Simulation summary

corundum-type Ga2O3
functional: SCAN
remark: doubtful: it includes the strain energy of another functional's geometry
energy of formation: -2.09 eV per atom
measured: Ga2O3 (β, monoclinic, C2/m): formation enthalpy = -1089.1 kJ/mol

orthorhombic Au3W [#59], +1.5% uniaxial strain along [010]
functional: BLYP
density of states within about 0.2 eV of the Fermi level: 1.236 states/eV per atom
energy relative to the unstrained cell: 1.333 meV/atom
uniaxial stress, positive in tension: 1.493 GPa

orthorhombic GeMnO2 [#36]
functional: rev-vdW-DF2
volume: 13.5 Å³ per atom

CaSbNO2 [I4/mcm]
functional: LAK
hole mass (harmonic mean over directions): 2.415 m_e

orthorhombic F14In2LuSc3 [#44]
functional: r2SCAN meta-GGA
lattice constant a: 6.649 Å
lattice constant b: 8.251 Å
lattice constant c: 10.85 Å
density: 4.494 g/cm³
mean distance to the nearest neighbour: 2.155 Å

GeTe5 [Cmcm]
functional: M06-SX
computed band gap: 0.00 eV

Ba2La2O5 [P4/mmm]
functional: MACE-MPA-0 (machine-learned potential)
remark: without LO-TO splitting
top optical phonon: 571 cm⁻¹

CaLa2RhO6 [R-3], -2.25% biaxial strain in the (0001) plane
functional: DFT (PBEsol)
spin polarisation near the Fermi level: -83.46 %
largest spin moment on one atom: 0.538 μB
energy relative to the unstrained cell: 10.84 meV/atom
mean in-plane stress, positive in tension: -5.819 GPa

orthorhombic BaBi4CaZn2 [#74]
functional: DFT (PBEsol)
volume: 28.2 Å³ per atom

trigonal As6BGa2In3 [#156]
functional: GFN1-xTB (tight binding)
remark: without LO-TO splitting
top optical phonon: 554 cm⁻¹

monoclinic AsB4N2P [#8]
functional: r2SCAN meta-GGA
mean distance from the As site to its 3 nearest neighbours: 2.102 Å

monoclinic ordered ReSi0.5Ge0.5 [#4]
functional: DFT (PBEsol)
energy of formation: -0.13 eV per atom